First-principles data

formula	system	functional	remark	result
amorphous SiO2 with 4.1×10¹⁴ OH/cm²	reaction Ru(tmm)(CO)3 → Ru(tmm)(CO)2* + CO (Ru(tmm)(CO)3 = tricarbonyl(trimethylenemethane)ruthenium) at a full inhibitor layer of butyl(dimethylamino)dimethylsilane (bound by SiMe2(nBu)(NMe2) + H* → SiC6H15* + C2H7N; 2.1 per nm²), less one molecule per cell,, cell footprint 1.45 nm², gas pressure set to 10 Pa	transition-state theory on HSE06-D3(BJ)//r2SCAN+rVV10	not checked against measurements; one patch of a glass that a learned potential made; the slab has a lower form; with estimated vibrations	log10 of the rate constant of the reaction from the adsorbed state in s⁻¹ (250 °C) -5.8
amorphous Al2O3 with 7.2 OH per nm²	reaction O-[C10H23Si]* + MoCl5 → O-MoCl4* + [C10H23Si]Cl at a full inhibitor layer of (dimethylamino)dimethyl(octyl)silane (bound by SiMe2(nOct)(NMe2) + H* → SiC10H23* + C2H7N; 2.7 per nm²), less one molecule per cell,, 1.11 nm² cell, gas at 10 Pa	transition-state theory on optB88-vdW//r2SCAN+rVV10	not checked against measurements; an unconfirmed saddle; energies may be too low, as the slab itself rearranged; one patch of a glass that a learned potential made; the slab has a lower form; with estimated vibrations	log10 of the rate constant of the reaction from the adsorbed state in s⁻¹ (400 °C) 3.6
bare TiN(100)	reaction [C4H9S]* + MoF6 → F* + [C4H9S]MoF5 at a full inhibitor layer of butanethiol (bound by BuSH → C4H9S* + ½ H2; 5.6 per nm²), less one molecule per cell,, 1.78 nm² cell, gas at 10 Pa	transition-state theory on optB88-vdW//r2SCAN+rVV10	not checked against measurements; from a constrained structure, not a true saddle; the adsorbed precursor is ionized, so this holds only at about one per cell; the products lie above the transition state; the reference layer relaxed to a lower form; the top may be a constrained point on the way into the layer; with estimated vibrations	log10 of the rate constant of the reaction from the adsorbed state in s⁻¹ (400 °C) 10.5
amorphous HfO2 with 6.7×10¹⁴ OH/cm²	reaction Ru(tmm)(CO)3 → Ru(tmm)(CO)2* + CO (Ru(tmm)(CO)3 = tricarbonyl(trimethylenemethane)ruthenium) at a full inhibitor layer of acetic acid (bound by AcOH + OH* → C2H3O2* + H2O; 6.7 per nm²), cell footprint 1.19 nm², gas pressure set to 10 Pa	transition-state theory on ωB97M-V//r2SCAN+rVV10	not checked against measurements; a structure isn't fully relaxed; a surface atom is drawn up, over an unknown barrier; from a constrained structure, not a true saddle; one patch of a glass that a learned potential made; other bonds change too; with estimated vibrations	log10 of the rate constant of the reaction from the adsorbed state in s⁻¹ (250 °C) -32.6
clean (0001) facet of Ru	reaction [C4H9S]* + Ru(C6H6)(chd) → [C4H9S]Ru(C6H6)* + chd (Ru(C6H6)(chd) = (benzene)(1,3-cyclohexadiene)ruthenium) at a full inhibitor layer of butanethiol (bound by BuSH → C4H9S* + ½ H2; 5.7 per nm²), less one molecule per cell,, cell footprint 1.57 nm², gas pressure set to 10 Pa	transition-state theory on rev-vdW-DF2//r2SCAN+rVV10	not checked against measurements; from a constrained structure, not a true saddle; with estimated vibrations	log10 of the rate constant of the reaction from the adsorbed state in s⁻¹ (250 °C) -24.9
clean (111) facet of Cu	reaction Hf(NMe2)4 → Hf(NMe2)3* + NMe2* (Hf(NMe2)4 = tetrakis(dimethylamido)hafnium) at a full inhibitor layer of 1,3-dimethylimidazol-2-ylidene (bound by IMe → C5H7N2* + ½ H2; 3.4 per nm²), less one molecule per cell,, cell footprint 1.48 nm², gas pressure set to 10 Pa	transition-state theory on rev-vdW-DF2//r2SCAN+rVV10	not checked against measurements; the inhibitors move aside, over an unknown barrier; with estimated vibrations	log10 of the rate constant of the reaction from the adsorbed state in s⁻¹ (250 °C) -16.4
β-Si3N4(0001) with 6.0 OH and 6.0 NH per nm², carrying the product of Ru(dmbd)(CO)3 → Ru(dmbd)(CO)2* + CO	reaction Ru(dmbd)(CO)2* + H2 → RuH(CO)2(dmbd·H)*, cell footprint 1.50 nm², gas pressure set to 10 Pa	transition-state theory on HSE06-D3(BJ)//r2SCAN+rVV10	not checked against measurements; a lower path may exist; the saddle may be that of another motion; the slab has a lower form	log10 of the rate constant of the reaction from the adsorbed state in s⁻¹ (250 °C) 5.5
clean (110) facet of W	reaction AlMe2(OiPr) → AlMe(OiPr)* + Me* (AlMe2(OiPr) = isopropoxodimethylaluminium) at a full inhibitor layer of acetylacetone (enol) (bound by Hacac → C5H7O2* + ½ H2; 2.7 per nm²), cell footprint 1.48 nm², gas pressure set to 10 Pa	transition-state theory on optB88-vdW//r2SCAN+rVV10	not checked against measurements; from a constrained structure, not a true saddle; with estimated vibrations	log10 of the rate constant of the reaction from the adsorbed state in s⁻¹ (250 °C) -0.3